Calculated properties

Calculations on the reaction O-H* + MoCl5 → O-MoCl4* + HCl at a full inhibitor layer of pinacolborane (bound by HBpin + H* → BC6H12O2* + H2; 2.8 per nm²) on a-SiO2 slab with 4.1 surface OH per nm² (1.45 nm² surface unit cell, gas-phase pressure of 10 Pa) with transition-state theory on optB88-vdW//r2SCAN+rVV10 (remark: not checked against measurements; one patch of a glass that a learned potential made; the reference layer relaxed to a lower form; the slab has a lower form; with estimated vibrations) yield a log10(r_net / s⁻¹) per site at 250 °C, competing reactions neglected of -16.1, a log10(r_net / s⁻¹) per site at 400 °C, competing reactions neglected of -12.6 and a log10(r_net / s⁻¹) per site at 550 °C, competing reactions neglected of -10.4.
With transition-state theory on rev-vdW-DF2//r2SCAN+rVV10, we obtain for the reaction BuCCH → C6H9* + H* (by C-H scission; BuCCH = 1-hexyne) on a-HfO2 slab with 6.7 surface OH per nm² (1.19 nm² surface unit cell, gas-phase pressure of 10 Pa) (remark: this method missed its lab check on sticking probabilities; one patch of a glass that a learned potential made; the product can fall back, so it assumes a further step that takes 1 s; with estimated vibrations) a log10(r_net / s⁻¹) per site at 150 °C, competing reactions neglected of -15.0, a log10(r_net / s⁻¹) per site at 250 °C, competing reactions neglected of -15.0, a log10(r_net / s⁻¹) per site at 350 °C, competing reactions neglected of -15.0 and a log10(r_net / s⁻¹) per site at 450 °C, competing reactions neglected of -14.9.
Calculations on the reaction O-H* + Ru(tmm)(CO)3 → O-Ru(CO)3(tmm·H)* (Ru(tmm)(CO)3 = tricarbonyl(trimethylenemethane)ruthenium) at a full inhibitor layer of (dimethylamino)trimethylsilane (bound by SiMe3(NMe2) + H* → SiC3H9* + C2H7N; 2.0 per nm²) on OH- and NH-terminated β-Si3N4(0001) (6.0 OH/nm², 6.0 NH/nm²) (1.50 nm² surface unit cell, gas-phase pressure of 10 Pa) with transition-state theory on rev-vdW-DF2//r2SCAN+rVV10 (remark: not checked against measurements; no saddle was found; the product can fall back, so it assumes a further step that takes 1 s; the products lie above the transition state; the slab has a lower form; with estimated vibrations) yield a log10(r_net / s⁻¹) per site at 150 °C, competing reactions neglected of -38.7, a log10(r_net / s⁻¹) per site at 250 °C, competing reactions neglected of -34.1 and a log10(r_net / s⁻¹) per site at 350 °C, competing reactions neglected of -30.9.
With transition-state theory on optB88-vdW//r2SCAN+rVV10, we obtain for the reaction [C4H9O]* + Ru(tmm)(CO)3 → [C4H9O]Ru(tmm)(CO)2* + CO (Ru(tmm)(CO)3 = tricarbonyl(trimethylenemethane)ruthenium) at a full inhibitor layer of butanal (bound by butanal + H* → C4H9O*; 3.0 per nm²) on hydroxylated monoclinic ZrO2 (-111) surface with a bridging OH density of 4.5 nm⁻² (1.33 nm² surface unit cell, gas-phase pressure of 10 Pa) (remark: not checked against measurements; an unconfirmed saddle; the separated products may be too high; with estimated vibrations) a log10(r_net / s⁻¹) per site at 150 °C, competing reactions neglected of -16.5, a log10(r_net / s⁻¹) per site at 250 °C, competing reactions neglected of -13.5 and a log10(r_net / s⁻¹) per site at 350 °C, competing reactions neglected of -11.4.